* CrSBr (Pmmn), start: r²SCAN: G0W0@r²SCAN G0W0 quasiparticle band gap (r2SCAN starting point) 1.97 eV, smallest same-spin direct gap from G0W0 on top of r²SCAN 1.99 eV, spin splitting of the conduction band edge (r2SCAN+G0W0) 0.84 eV, quasiparticle spin splitting of the VB edge in r²SCAN-based G_0W_0 0.65 eV; vs experiment: band gap 1.5 eV (FeOCl type, electronic gap, approximate)